{"formula": "amorphous SiO2 with 4.1 OH/nm²", "case": "reaction O-H* + Ru(acac)2(CO)2 → O-Ru(acac)(CO)2* + Hacac (Ru(acac)2(CO)2 = bis(acetylacetonato)dicarbonylruthenium) at a full inhibitor layer of acetic acid (bound by AcOH + OH* → C2H3O2* + H2O; 3.4 per nm²), less one molecule per cell,, 10 Pa gas pressure, 1.45 nm² cell", "xc": "transition-state theory on HSE06-D3(BJ)//r2SCAN+rVV10", "remark": "not checked against measurements; one patch of a glass that a learned potential made; the slab has a lower form; with estimated vibrations", "log10 of the net turnover frequency in s⁻¹ at 150 °C, neglecting competing reactions": -7.6, "log10 of the net turnover frequency in s⁻¹ at 250 °C, neglecting competing reactions": -6.8, "log10 of the net turnover frequency in s⁻¹ at 350 °C, neglecting competing reactions": -6.3}
{"formula": "TiN (100), bare", "case": "reaction [C4H7O]* + Mo(PhEt)2 → [C4H7O]Mo(PhEt)* + PhEt (Mo(PhEt)2 = bis(ethylbenzene)molybdenum) at a full inhibitor layer of butanal (bound by butanal → C4H7O* + ½ H2; 5.6 per nm²), 10 Pa gas pressure, 1.78 nm² cell", "xc": "transition-state theory on rev-vdW-DF2//r2SCAN+rVV10", "remark": "not checked against measurements; a higher saddle may lie on the way; from a constrained structure, not a true saddle; its electronic state is in doubt; the separated products may be too high; with estimated vibrations", "log10 of the net turnover frequency in s⁻¹ at 150 °C, neglecting competing reactions": -53.2, "log10 of the net turnover frequency in s⁻¹ at 250 °C, neglecting competing reactions": -43.4, "log10 of the net turnover frequency in s⁻¹ at 350 °C, neglecting competing reactions": -36.7}